Relaxed structures from a DFT study of these cases:
- diethylzinc adsorbed on a full inhibitor layer of butanethiol (bound by BuSH → C4H9S* + ½ H2; 5.6 per nm²) on bare TiN(100)
- the reaction [C4H9S]* + ZnEt2 → Et* + [C4H9S]ZnEt (ZnEt2 = diethylzinc) at a full inhibitor layer of butanethiol (bound by BuSH → C4H9S* + ½ H2; 5.6 per nm²) on bare TiN(100)
- diethylzinc adsorbed on a full inhibitor layer of butanethiol (bound by BuSH → C4H9S* + ½ H2; 5.6 per nm²), less one molecule per cell, on bare TiN(100)
- the reaction [C4H9S]* + ZnEt2 → Et* + [C4H9S]ZnEt (ZnEt2 = diethylzinc) at a full inhibitor layer of butanethiol (bound by BuSH → C4H9S* + ½ H2; 5.6 per nm²), less one molecule per cell, on bare TiN(100)
- the reaction ZnEt2 → ZnEt* + Et* (ZnEt2 = diethylzinc) at a full inhibitor layer of butanethiol (bound by BuSH → C4H9S* + ½ H2; 5.6 per nm²), less one molecule per cell, on bare TiN(100)

They can include metastable forms and reference structures, such as a clean host or a free molecule. Learned potentials proposed many of the starting structures, and made any amorphous part.

A slab (C44H100N80S10Ti80Zn), relaxed in r2SCAN+rVV10 with the first 80 atoms held:
315
Lattice="13.3585 0 0 0 13.3585 0 0 0 30" pbc="T T F"
N 0 0 6
N 6.679 0 6
Ti 4.676 0.668 6
Ti 11.355 0.668 6
N 2.672 1.336 6
N 9.351 1.336 6
Ti 0.668 2.004 6
Ti 7.347 2.004 6
N 5.343 2.672 6
N 12.023 2.672 6
Ti 3.34 3.34 6
Ti 10.019 3.34 6
N 1.336 4.008 6
N 8.015 4.008 6
Ti 6.011 4.676 6
Ti 12.691 4.676 6
N 4.008 5.343 6
N 10.687 5.343 6
Ti 2.004 6.011 6
Ti 8.683 6.011 6
N 0 6.679 6
N 6.679 6.679 6
Ti 4.676 7.347 6
Ti 11.355 7.347 6
N 2.672 8.015 6
N 9.351 8.015 6
Ti 0.668 8.683 6
Ti 7.347 8.683 6
N 5.343 9.351 6
N 12.023 9.351 6
Ti 3.34 10.019 6
Ti 10.019 10.019 6
N 1.336 10.687 6
N 8.015 10.687 6
Ti 6.011 11.355 6
Ti 12.691 11.355 6
N 4.008 12.023 6
N 10.687 12.023 6
Ti 2.004 12.691 6
Ti 8.683 12.691 6
Ti 0 0 8.112
Ti 6.679 0 8.112
N 4.676 0.668 8.112
N 11.355 0.668 8.112
Ti 2.672 1.336 8.112
Ti 9.351 1.336 8.112
N 0.668 2.004 8.112
N 7.347 2.004 8.112
Ti 5.343 2.672 8.112
Ti 12.023 2.672 8.112
N 3.34 3.34 8.112
N 10.019 3.34 8.112
Ti 1.336 4.008 8.112
Ti 8.015 4.008 8.112
N 6.011 4.676 8.112
N 12.691 4.676 8.112
Ti 4.008 5.343 8.112
Ti 10.687 5.343 8.112
N 2.004 6.011 8.112
N 8.683 6.011 8.112
Ti 0 6.679 8.112
Ti 6.679 6.679 8.112
N 4.676 7.347 8.112
N 11.355 7.347 8.112
Ti 2.672 8.015 8.112
Ti 9.351 8.015 8.112
N 0.668 8.683 8.112
N 7.347 8.683 8.112
Ti 5.343 9.351 8.112
Ti 12.023 9.351 8.112
N 3.34 10.019 8.112
N 10.019 10.019 8.112
Ti 1.336 10.687 8.112
Ti 8.015 10.687 8.112
N 6.011 11.355 8.112
N 12.691 11.355 8.112
Ti 4.008 12.023 8.112
Ti 10.687 12.023 8.112
N 2.004 12.691 8.112
N 8.683 12.691 8.112
Ti 4.662 0.661 10.236
Ti 11.367 0.674 10.224
Ti 0.654 1.997 10.236
Ti 7.359 2.01 10.225
Ti 3.352 3.345 10.224
Ti 10.005 3.332 10.237
Ti 5.998 4.668 10.236
Ti 12.703 4.682 10.223
Ti 1.99 6.004 10.236
Ti 8.695 6.017 10.224
Ti 11.341 7.34 10.236
Ti 4.688 7.353 10.224
Ti 0.68 8.689 10.223
Ti 7.334 8.676 10.236
Ti 3.326 10.012 10.236
Ti 10.031 10.025 10.224
Ti 12.677 11.348 10.236
Ti 6.024 11.361 10.224
Ti 2.016 12.697 10.224
Ti 8.67 12.684 10.236
N 6.673 0.009 10.266
N 2.666 1.344 10.266
N 9.355 1.326 10.269
N 5.348 2.661 10.269
N 12.016 2.68 10.266
N 1.34 3.997 10.268
N 8.009 4.016 10.266
N 10.691 5.333 10.269
N 4.002 5.352 10.266
N 6.683 6.669 10.269
N 13.352 6.688 10.266
N 2.676 8.005 10.268
N 9.345 8.024 10.266
N 12.026 9.341 10.268
N 5.337 9.36 10.266
N 1.329 10.695 10.266
N 8.019 10.677 10.269
N 4.012 12.013 10.268
N 10.68 12.031 10.266
N 0.004 13.348 10.268
N 4.608 0.636 12.292
N 11.414 0.698 12.257
N 0.6 1.972 12.293
N 7.406 2.033 12.26
N 9.952 3.308 12.294
N 3.399 3.37 12.256
N 5.944 4.644 12.293
N 12.751 4.706 12.255
N 1.936 5.98 12.293
N 8.742 6.041 12.258
N 11.288 7.316 12.294
N 4.735 7.377 12.257
N 0.727 8.713 12.256
N 7.28 8.651 12.293
N 3.271 9.987 12.291
N 10.078 10.049 12.258
N 12.622 11.323 12.291
N 6.071 11.385 12.258
N 2.063 12.721 12.256
N 8.616 12.659 12.294
Ti 6.671 0.023 12.375
Ti 9.366 1.313 12.37
Ti 2.664 1.359 12.373
Ti 5.359 2.648 12.371
Ti 12.015 2.695 12.373
Ti 1.351 3.985 12.37
Ti 8.007 4.03 12.375
Ti 10.702 5.322 12.37
Ti 4 5.366 12.374
Ti 6.694 6.656 12.37
Ti 13.351 6.703 12.374
Ti 2.687 7.992 12.369
Ti 9.343 8.039 12.374
Ti 12.037 9.329 12.37
Ti 5.335 9.374 12.373
Ti 1.327 10.71 12.373
Ti 8.03 10.665 12.37
Ti 4.022 12 12.369
Ti 10.679 12.045 12.374
Ti 0.014 13.337 12.37
S 10.277 0.076 14.515
S 6.261 1.408 14.518
S 2.262 2.752 14.511
S 11.62 4.092 14.51
S 7.601 5.417 14.516
S 3.594 6.755 14.513
S 12.947 8.101 14.513
S 8.931 9.433 14.514
S 4.919 10.764 14.511
S 0.917 12.106 14.508
H 6.746 8.617 15.143
H 2.73 9.955 15.135
H 4.074 0.601 15.158
H 0.084 1.939 15.166
H 9.441 3.283 15.169
H 5.419 4.599 15.16
H 1.413 5.939 15.158
H 10.766 7.29 15.164
H 12.091 11.305 15.161
H 8.1 12.621 15.174
C 5.029 0.737 15.678
C 1.04 2.083 15.681
C 10.398 3.428 15.683
C 6.374 4.744 15.679
C 2.368 6.084 15.677
C 11.721 7.437 15.682
C 7.696 8.763 15.67
C 3.681 10.094 15.663
C 13.049 11.443 15.676
C 9.056 12.767 15.688
H 1.398 1.095 15.98
H 10.755 2.441 15.986
H 6.731 3.755 15.978
H 2.725 5.096 15.977
H 12.078 6.451 15.987
H 8.05 7.776 15.974
H 4.031 9.103 15.961
H 0.042 10.454 15.975
H 9.414 11.781 15.994
H 5.38 13.103 15.971
H 8.505 1.296 16.539
H 11.134 9.311 16.549
H 7.103 10.633 16.542
H 3.089 11.959 16.542
H 4.438 2.597 16.569
H 0.457 3.952 16.559
H 9.82 5.303 16.551
H 5.78 6.609 16.556
H 1.773 7.95 16.553
H 12.464 13.312 16.553
C 8.896 0.334 16.884
C 4.867 1.642 16.89
C 0.879 2.997 16.886
C 10.238 4.348 16.884
C 6.205 5.655 16.885
C 2.199 6.997 16.882
C 11.553 8.356 16.883
C 7.515 9.675 16.874
C 3.505 11.002 16.87
C 12.897 12.362 16.879
H 9.883 0.53 17.319
H 5.857 1.864 17.305
H 1.87 3.215 17.303
H 11.227 4.563 17.304
H 7.194 5.876 17.305
H 3.188 7.22 17.3
H 12.541 8.575 17.306
H 8.497 9.885 17.314
H 4.49 11.217 17.302
H 0.533 12.589 17.279
H 8.363 3.532 17.544
H 9.681 7.528 17.539
H 5.623 8.864 17.502
H 1.629 10.168 17.509
H 6.988 12.934 17.523
H 3.003 0.807 17.566
H 12.37 2.169 17.557
H 4.336 4.823 17.55
H 0.334 6.161 17.551
H 11.043 11.532 17.595
C 6.611 9.059 17.935
C 2.613 10.383 17.94
C 3.997 1.02 17.977
C 0.003 2.383 17.972
C 9.354 3.741 17.966
C 5.327 5.04 17.968
C 1.324 6.381 17.967
C 10.668 7.749 17.964
C 12.045 11.752 17.985
C 7.976 13.123 17.959
H 7.012 8.083 18.227
H 3.03 9.415 18.237
H 4.418 0.048 18.261
H 0.422 1.415 18.264
H 9.766 2.771 18.262
H 5.746 4.072 18.264
H 1.747 5.416 18.263
H 11.086 6.784 18.27
H 12.472 10.786 18.276
H 8.355 12.148 18.286
H 7.529 1.693 18.858
H 8.792 5.602 18.94
H 4.753 6.897 18.942
H 0.744 8.236 18.942
H 10.089 9.615 18.919
H 6.077 10.923 18.922
H 2.039 12.239 18.917
H 11.479 0.249 18.968
H 3.435 2.868 18.972
H 12.795 4.239 18.952
C 7.842 0.69 19.16
C 3.866 1.894 19.216
C 13.223 3.266 19.205
C 9.212 4.626 19.197
C 5.183 5.925 19.199
C 1.179 7.267 19.198
C 10.512 8.644 19.186
C 6.468 9.933 19.174
C 2.458 11.263 19.173
C 11.934 12.645 19.214
H 12.921 12.849 19.639
H 8.792 0.787 19.693
H 4.843 2.072 19.674
H 0.839 3.447 19.668
H 10.183 4.801 19.667
H 6.155 6.109 19.664
H 2.151 7.457 19.661
H 11.477 8.83 19.665
H 7.442 10.071 19.654
H 3.424 11.438 19.651
H 7.091 0.323 19.867
H 8.559 4.167 19.942
H 4.537 5.461 19.948
H 0.538 6.8 19.949
H 9.854 8.19 19.932
H 5.792 9.483 19.906
H 1.801 10.8 19.913
H 3.23 1.423 19.969
H 12.579 2.801 19.954
H 11.328 12.176 19.991
H 9.316 11.397 20.58
H 4.972 12.696 20.694
C 8.986 11.353 21.626
Zn 7.137 11.913 21.66
C 5.296 12.504 21.724
H 9.042 10.294 21.902
H 4.314 10.557 21.919
H 5.262 0.122 22.221
H 9.938 13.232 22.216
C 4.323 11.536 22.406
H 10.966 11.825 22.447
H 3.294 11.908 22.389
C 9.931 12.178 22.506
H 4.588 11.369 23.453
H 9.641 12.14 23.558

A slab (C44H100N80S10Ti80Zn), relaxed in r2SCAN+rVV10 with the first 80 atoms held:
315
Lattice="13.3585 0 0 0 13.3585 0 0 0 30" pbc="T T F"
N 0 0 6
N 6.679 0 6
Ti 4.676 0.668 6
Ti 11.355 0.668 6
N 2.672 1.336 6
N 9.351 1.336 6
Ti 0.668 2.004 6
Ti 7.347 2.004 6
N 5.343 2.672 6
N 12.023 2.672 6
Ti 3.34 3.34 6
Ti 10.019 3.34 6
N 1.336 4.008 6
N 8.015 4.008 6
Ti 6.011 4.676 6
Ti 12.691 4.676 6
N 4.008 5.343 6
N 10.687 5.343 6
Ti 2.004 6.011 6
Ti 8.683 6.011 6
N 0 6.679 6
N 6.679 6.679 6
Ti 4.676 7.347 6
Ti 11.355 7.347 6
N 2.672 8.015 6
N 9.351 8.015 6
Ti 0.668 8.683 6
Ti 7.347 8.683 6
N 5.343 9.351 6
N 12.023 9.351 6
Ti 3.34 10.019 6
Ti 10.019 10.019 6
N 1.336 10.687 6
N 8.015 10.687 6
Ti 6.011 11.355 6
Ti 12.691 11.355 6
N 4.008 12.023 6
N 10.687 12.023 6
Ti 2.004 12.691 6
Ti 8.683 12.691 6
Ti 0 0 8.112
Ti 6.679 0 8.112
N 4.676 0.668 8.112
N 11.355 0.668 8.112
Ti 2.672 1.336 8.112
Ti 9.351 1.336 8.112
N 0.668 2.004 8.112
N 7.347 2.004 8.112
Ti 5.343 2.672 8.112
Ti 12.023 2.672 8.112
N 3.34 3.34 8.112
N 10.019 3.34 8.112
Ti 1.336 4.008 8.112
Ti 8.015 4.008 8.112
N 6.011 4.676 8.112
N 12.691 4.676 8.112
Ti 4.008 5.343 8.112
Ti 10.687 5.343 8.112
N 2.004 6.011 8.112
N 8.683 6.011 8.112
Ti 0 6.679 8.112
Ti 6.679 6.679 8.112
N 4.676 7.347 8.112
N 11.355 7.347 8.112
Ti 2.672 8.015 8.112
Ti 9.351 8.015 8.112
N 0.668 8.683 8.112
N 7.347 8.683 8.112
Ti 5.343 9.351 8.112
Ti 12.023 9.351 8.112
N 3.34 10.019 8.112
N 10.019 10.019 8.112
Ti 1.336 10.687 8.112
Ti 8.015 10.687 8.112
N 6.011 11.355 8.112
N 12.691 11.355 8.112
Ti 4.008 12.023 8.112
Ti 10.687 12.023 8.112
N 2.004 12.691 8.112
N 8.683 12.691 8.112
Ti 4.663 0.661 10.236
Ti 11.365 0.673 10.226
Ti 0.655 1.997 10.236
Ti 7.358 2.009 10.227
Ti 3.351 3.345 10.226
Ti 10.006 3.333 10.237
Ti 5.999 4.669 10.237
Ti 12.701 4.681 10.226
Ti 1.991 6.005 10.236
Ti 8.694 6.017 10.227
Ti 11.342 7.341 10.237
Ti 4.687 7.352 10.226
Ti 0.679 8.688 10.226
Ti 7.335 8.676 10.237
Ti 3.327 10.012 10.236
Ti 10.03 10.025 10.226
Ti 12.677 11.348 10.236
Ti 6.023 11.36 10.226
Ti 2.015 12.696 10.226
Ti 8.67 12.684 10.237
N 6.673 0.008 10.267
N 2.666 1.344 10.266
N 9.354 1.327 10.269
N 5.347 2.662 10.269
N 12.017 2.679 10.267
N 1.339 3.998 10.269
N 8.009 4.015 10.267
N 10.69 5.334 10.269
N 4.002 5.351 10.267
N 6.683 6.67 10.269
N 13.352 6.687 10.267
N 2.675 8.006 10.269
N 9.345 8.023 10.267
N 12.026 9.342 10.269
N 5.338 9.359 10.267
N 1.33 10.695 10.266
N 8.018 10.678 10.269
N 4.011 12.013 10.268
N 10.681 12.03 10.267
N 0.003 13.35 10.269
N 4.608 0.636 12.292
N 11.413 0.698 12.26
N 0.601 1.972 12.293
N 7.405 2.033 12.263
N 9.952 3.308 12.294
N 3.398 3.37 12.259
N 5.944 4.644 12.293
N 12.75 4.706 12.258
N 1.936 5.98 12.293
N 8.741 6.041 12.261
N 11.288 7.316 12.294
N 4.734 7.377 12.26
N 0.726 8.713 12.259
N 7.28 8.651 12.293
N 3.272 9.987 12.292
N 10.077 10.049 12.261
N 12.623 11.323 12.292
N 6.07 11.385 12.26
N 2.063 12.721 12.258
N 8.616 12.659 12.294
Ti 6.67 0.023 12.377
Ti 9.365 1.313 12.371
Ti 2.663 1.359 12.375
Ti 5.358 2.649 12.371
Ti 12.014 2.695 12.376
Ti 1.35 3.986 12.37
Ti 8.007 4.03 12.377
Ti 10.701 5.322 12.37
Ti 3.999 5.366 12.376
Ti 6.693 6.656 12.371
Ti 13.35 6.703 12.376
Ti 2.686 7.992 12.37
Ti 9.342 8.039 12.376
Ti 12.037 9.329 12.371
Ti 5.335 9.374 12.375
Ti 1.327 10.71 12.375
Ti 8.029 10.665 12.371
Ti 4.022 12 12.369
Ti 10.678 12.045 12.376
Ti 0.014 13.337 12.37
S 10.282 0.078 14.52
S 6.261 1.41 14.522
S 2.262 2.753 14.515
S 11.62 4.094 14.515
S 7.604 5.419 14.52
S 3.597 6.754 14.517
S 12.948 8.1 14.518
S 8.937 9.434 14.518
S 4.928 10.763 14.515
S 0.924 12.106 14.51
H 2.743 9.949 15.149
H 4.072 0.607 15.165
H 0.084 1.94 15.177
H 9.442 3.287 15.181
H 5.422 4.605 15.174
H 1.416 5.941 15.171
H 10.766 7.295 15.179
H 6.754 8.62 15.164
H 12.097 11.308 15.17
H 8.105 12.62 15.184
C 5.028 0.741 15.683
C 1.042 2.084 15.688
C 10.401 3.43 15.691
C 6.379 4.747 15.688
C 2.373 6.084 15.686
C 11.723 7.439 15.692
C 7.709 8.765 15.682
C 3.696 10.091 15.672
C 13.057 11.444 15.68
C 9.063 12.769 15.696
H 1.401 1.096 15.986
H 10.758 2.442 15.993
H 6.736 3.758 15.986
H 2.73 5.096 15.985
H 12.079 6.452 15.995
H 8.065 7.777 15.984
H 4.049 9.102 15.971
H 0.05 10.453 15.976
H 9.423 11.784 16.002
H 5.377 13.107 15.977
H 8.516 1.301 16.546
H 3.112 11.96 16.55
H 4.439 2.602 16.575
H 0.462 3.953 16.568
H 9.831 5.306 16.564
H 5.797 6.615 16.568
H 1.79 7.954 16.562
H 11.148 9.315 16.56
H 7.123 10.635 16.559
H 12.474 13.309 16.565
C 8.899 0.335 16.892
C 4.867 1.647 16.895
C 0.883 2.997 16.895
C 10.245 4.348 16.894
C 6.216 5.659 16.895
C 2.209 6.998 16.891
C 11.563 8.359 16.893
C 7.537 9.677 16.888
C 3.52 10.999 16.879
C 12.91 12.358 16.886
H 9.883 0.524 17.338
H 5.858 1.869 17.31
H 1.874 3.212 17.312
H 11.235 4.558 17.316
H 7.206 5.873 17.317
H 3.198 7.213 17.313
H 12.553 8.572 17.314
H 8.523 9.887 17.321
H 4.503 11.207 17.318
H 0.548 12.586 17.283
H 5.65 8.867 17.53
H 1.632 10.18 17.501
H 6.982 12.937 17.503
H 3.005 0.809 17.571
H 12.372 2.171 17.563
H 8.366 3.539 17.551
H 4.342 4.837 17.557
H 0.335 6.178 17.552
H 9.687 7.543 17.556
H 11.062 11.523 17.606
C 2.615 10.386 17.941
C 3.998 1.024 17.982
C 0.005 2.383 17.979
C 9.357 3.743 17.975
C 5.333 5.047 17.977
C 1.325 6.388 17.973
C 10.677 7.757 17.978
C 6.642 9.06 17.956
C 12.065 11.741 17.993
C 7.963 13.126 17.954
H 7.044 8.083 18.242
H 3.021 9.413 18.239
H 4.421 0.055 18.269
H 0.422 1.414 18.271
H 9.765 2.769 18.269
H 5.746 4.075 18.27
H 1.739 5.418 18.269
H 11.09 6.788 18.281
H 12.495 10.774 18.274
H 8.338 12.152 18.287
H 7.501 1.694 18.85
H 0.762 8.247 18.949
H 10.112 9.624 18.941
H 2.051 12.244 18.918
H 11.492 0.224 19
H 3.434 2.874 18.974
H 12.801 4.238 18.963
H 8.803 5.603 18.953
H 4.772 6.905 18.956
H 6.102 10.916 18.956
C 7.807 0.691 19.156
C 3.863 1.9 19.221
C 13.226 3.263 19.214
C 9.217 4.625 19.208
C 5.193 5.929 19.21
C 1.183 7.272 19.205
C 10.532 8.649 19.203
C 6.508 9.929 19.2
C 2.458 11.263 19.175
C 11.958 12.621 19.232
H 8.747 0.785 19.707
H 4.838 2.078 19.684
H 0.84 3.44 19.68
H 10.188 4.793 19.681
H 6.166 6.103 19.679
H 2.155 7.448 19.675
H 11.501 8.83 19.676
H 7.487 10.077 19.667
H 3.422 11.426 19.661
H 12.947 12.828 19.651
H 7.043 0.321 19.847
H 5.846 9.469 19.938
H 1.79 10.804 19.909
H 3.222 1.43 19.971
H 12.578 2.798 19.962
H 8.559 4.167 19.951
H 4.542 5.467 19.956
H 0.531 6.81 19.951
H 9.877 8.196 19.951
H 11.362 12.138 20.008
H 9.288 11.536 20.598
H 4.891 12.666 20.798
C 8.992 11.546 21.654
Zn 7.1 11.937 21.711
H 4.368 10.369 21.774
C 5.222 12.384 21.805
H 9.168 10.527 22.017
H 9.74 0.203 22.059
C 4.316 11.284 22.368
H 3.264 11.589 22.389
H 10.927 12.302 22.367
C 9.86 12.541 22.432
H 5.118 13.296 22.406
H 4.594 11.017 23.391
H 9.602 12.558 23.494

A slab (C44H100N80S10Ti80Zn), relaxed in r2SCAN+rVV10 with the first 80 atoms held:
315
Lattice="13.3585 0 0 0 13.3585 0 0 0 30" pbc="T T F"
N 0 0 6
N 6.679 0 6
Ti 4.676 0.668 6
Ti 11.355 0.668 6
N 2.672 1.336 6
N 9.351 1.336 6
Ti 0.668 2.004 6
Ti 7.347 2.004 6
N 5.343 2.672 6
N 12.023 2.672 6
Ti 3.34 3.34 6
Ti 10.019 3.34 6
N 1.336 4.008 6
N 8.015 4.008 6
Ti 6.011 4.676 6
Ti 12.691 4.676 6
N 4.008 5.343 6
N 10.687 5.343 6
Ti 2.004 6.011 6
Ti 8.683 6.011 6
N 0 6.679 6
N 6.679 6.679 6
Ti 4.676 7.347 6
Ti 11.355 7.347 6
N 2.672 8.015 6
N 9.351 8.015 6
Ti 0.668 8.683 6
Ti 7.347 8.683 6
N 5.343 9.351 6
N 12.023 9.351 6
Ti 3.34 10.019 6
Ti 10.019 10.019 6
N 1.336 10.687 6
N 8.015 10.687 6
Ti 6.011 11.355 6
Ti 12.691 11.355 6
N 4.008 12.023 6
N 10.687 12.023 6
Ti 2.004 12.691 6
Ti 8.683 12.691 6
Ti 0 0 8.112
Ti 6.679 0 8.112
N 4.676 0.668 8.112
N 11.355 0.668 8.112
Ti 2.672 1.336 8.112
Ti 9.351 1.336 8.112
N 0.668 2.004 8.112
N 7.347 2.004 8.112
Ti 5.343 2.672 8.112
Ti 12.023 2.672 8.112
N 3.34 3.34 8.112
N 10.019 3.34 8.112
Ti 1.336 4.008 8.112
Ti 8.015 4.008 8.112
N 6.011 4.676 8.112
N 12.691 4.676 8.112
Ti 4.008 5.343 8.112
Ti 10.687 5.343 8.112
N 2.004 6.011 8.112
N 8.683 6.011 8.112
Ti 0 6.679 8.112
Ti 6.679 6.679 8.112
N 4.676 7.347 8.112
N 11.355 7.347 8.112
Ti 2.672 8.015 8.112
Ti 9.351 8.015 8.112
N 0.668 8.683 8.112
N 7.347 8.683 8.112
Ti 5.343 9.351 8.112
Ti 12.023 9.351 8.112
N 3.34 10.019 8.112
N 10.019 10.019 8.112
Ti 1.336 10.687 8.112
Ti 8.015 10.687 8.112
N 6.011 11.355 8.112
N 12.691 11.355 8.112
Ti 4.008 12.023 8.112
Ti 10.687 12.023 8.112
N 2.004 12.691 8.112
N 8.683 12.691 8.112
N 6.68 0.002 10.245
Ti 4.689 0.692 10.238
Ti 11.375 0.677 10.231
Ti 0.673 2.001 10.243
Ti 7.328 2.007 10.241
N 5.354 2.658 10.206
Ti 3.395 3.33 10.229
Ti 5.998 4.618 10.228
Ti 12.663 4.67 10.242
N 4.008 5.344 10.244
Ti 2.002 5.995 10.216
Ti 8.685 6.002 10.234
Ti 4.672 7.345 10.192
Ti 11.342 7.354 10.24
N 2.656 8.015 10.24
Ti 0.628 8.698 10.229
Ti 7.333 8.689 10.213
N 5.327 9.361 10.243
Ti 3.315 10.03 10.223
Ti 10.051 10.019 10.234
Ti 6.015 11.365 10.219
Ti 12.682 11.353 10.236
Ti 2.024 12.706 10.224
Ti 8.678 12.69 10.238
N 2.684 1.345 10.259
N 9.354 1.328 10.291
N 12.026 2.673 10.268
Ti 10.017 3.322 10.278
N 1.343 3.999 10.259
N 8.018 4 10.26
N 10.676 5.34 10.272
N 6.673 6.663 10.256
N 13.351 6.677 10.268
N 9.335 8.019 10.264
N 12.018 9.35 10.262
N 1.323 10.698 10.277
N 8.021 10.679 10.263
N 4.015 12.023 10.271
N 10.684 12.031 10.267
N 0.015 13.355 10.281
N 5.974 4.631 12.25
N 4.667 7.388 12.217
Ti 2.673 8.004 12.239
N 7.238 8.643 12.246
N 2.089 12.722 12.236
N 4.674 0.67 12.306
N 11.423 0.685 12.262
N 0.707 1.999 12.324
N 7.347 2.004 12.291
N 3.428 3.373 12.258
Ti 1.353 4.005 12.266
N 12.698 4.676 12.319
N 2.005 5.998 12.268
N 8.65 6.028 12.339
Ti 0.02 6.689 12.31
Ti 6.651 6.686 12.261
N 11.323 7.354 12.295
N 0.676 8.678 12.345
Ti 5.318 9.362 12.343
N 3.252 9.994 12.261
N 10.069 10.049 12.285
N 12.643 11.343 12.289
N 6.059 11.372 12.264
N 8.625 12.645 12.279
Ti 0.058 0.011 12.4
Ti 9.393 1.289 12.386
Ti 2.754 1.375 12.401
Ti 12.023 2.658 12.42
N 10.007 3.318 12.431
Ti 7.993 3.976 12.374
Ti 4.023 5.337 12.395
Ti 10.641 5.354 12.358
Ti 9.32 8.039 12.351
Ti 1.298 10.713 12.387
Ti 8.012 10.658 12.354
Ti 4.009 11.958 12.367
Ti 10.697 12.03 12.385
Ti 6.663 13.357 12.361
Ti 12.02 9.335 12.538
Ti 5.439 2.636 13.029
H 10.192 6.546 14.341
Zn 12.447 5.037 14.514
H 1.076 6.905 14.506
S 8.786 9.332 14.459
S 4.867 10.592 14.492
S 1.062 12.313 14.527
S 10.348 13.294 14.534
S 6.563 0.908 14.648
S 3.139 2.46 14.63
S 6.918 4.154 14.615
S 4.344 6.383 14.601
H 1.66 5.275 14.672
H 9.688 4.916 14.765
S 12.643 2.712 14.893
C 10.509 5.634 14.861
S 12.589 8.948 14.857
C 0.831 5.933 14.952
H 2.631 9.814 15.01
H 6.584 8.531 15.125
H 8.25 12.433 15.357
C 3.59 9.835 15.543
H 12.302 11.826 15.533
C 7.573 8.572 15.59
H 4.619 13.204 15.599
H 3.894 8.8 15.717
H 7.895 7.542 15.778
C 9.262 12.507 15.762
H 1.566 1.316 15.92
H 10.54 3.311 15.907
H 9.62 11.486 15.903
C 13.325 11.868 15.907
C 5.632 0.039 15.952
H 8.597 3.098 16.021
H 4.793 4.576 16.107
H 3.09 4.996 16.101
C 4.092 5.414 16.118
H 10.551 8.657 16.088
H 6.108 12.421 16.056
C 2.576 1.642 16.165
C 11.377 2.68 16.204
C 7.592 3.493 16.173
H 11.128 10.298 16.218
H 0.26 10.858 16.193
H 11.016 1.656 16.258
C 10.616 6.069 16.329
C 11.444 9.255 16.25
H 3.163 0.751 16.379
H 6.96 2.646 16.416
C 0.852 6.124 16.469
H 11.457 6.736 16.476
H 9.72 6.614 16.648
H 7.168 10.389 16.645
H 3.063 11.602 16.64
H 13.008 0.427 16.826
H 13.328 6.638 16.834
H 1.713 6.719 16.79
C 3.464 10.603 16.85
C 7.553 9.389 16.877
H 8.824 0.89 16.956
H 0.901 5.164 16.988
H 10.739 5.227 17.006
H 1.915 3.454 17.076
C 0.06 12.807 17.099
C 9.292 13.265 17.081
H 5.153 1.753 17.165
H 6.688 5.181 17.164
H 3.683 7.2 17.223
H 8.584 9.528 17.219
C 5.656 0.787 17.275
C 2.543 2.599 17.347
C 7.539 4.512 17.307
H 8.427 5.147 17.29
C 4.299 6.302 17.331
H 5.333 6.653 17.345
H 4.464 10.749 17.274
H 10.334 0.096 17.361
H 12.409 4.116 17.446
H 1.111 12.966 17.358
H 6.692 1.008 17.548
H 3.539 3.005 17.548
C 11.956 3.123 17.538
H 1.587 9.749 17.46
H 12.46 7.932 17.629
C 12.053 8.943 17.607
H 5.687 8.717 17.707
H 12.772 2.452 17.816
H 12.902 9.598 17.799
C 2.588 9.897 17.875
C 6.738 8.771 18.004
H 11.666 11.961 18.022
H 7.576 12.312 17.96
H 2.984 8.893 18.055
H 7.07 7.736 18.16
C 8.623 12.496 18.212
H 3.982 13.12 18.165
H 10.083 3.797 18.334
H 9.084 11.506 18.288
C 12.686 12.237 18.312
C 5.017 0.004 18.417
H 0.984 1.569 18.387
H 5.524 12.398 18.523
C 1.977 1.957 18.609
C 10.904 3.142 18.639
H 2.939 5.238 18.599
H 10.221 8.361 18.57
H 13.175 11.307 18.609
H 10.465 2.144 18.743
H 8.139 3.018 18.745
H 6.426 3.356 18.736
C 7.411 3.832 18.669
C 3.96 5.625 18.651
C 11.04 9.072 18.739
H 10.588 10.07 18.72
H 4.61 4.754 18.795
H 2.575 1.085 18.888
H 2.139 11.666 19.057
C 2.518 10.65 19.198
H 6.503 10.569 19.199
H 12.159 0.751 19.286
C 6.865 9.544 19.311
H 8.294 0.85 19.502
H 1.253 3.773 19.546
C 12.644 13.16 19.522
H 4.604 1.741 19.65
H 7.907 9.599 19.636
C 8.725 13.206 19.553
C 5.073 0.758 19.739
H 3.51 10.729 19.651
C 1.885 2.914 19.787
C 7.602 4.806 19.822
H 8.601 5.252 19.792
H 6.877 5.622 19.766
C 4.087 6.568 19.841
H 3.373 7.393 19.766
H 0.292 0.024 19.885
H 11.859 4.625 19.896
H 5.087 7.007 19.894
H 1.863 10.147 19.913
H 9.769 13.315 19.858
C 11.455 3.613 19.977
H 6.104 0.915 20.058
H 2.868 3.298 20.072
C 11.667 8.822 20.104
H 6.288 9.075 20.111
H 12.114 7.826 20.152
H 12.263 2.963 20.322
H 12.46 9.548 20.306
H 8.202 12.656 20.339
H 12.093 12.699 20.345
H 4.555 0.214 20.532
H 1.455 2.422 20.662
H 10.68 3.622 20.747
H 7.481 4.318 20.791
H 3.899 6.051 20.785
H 10.931 8.9 20.907
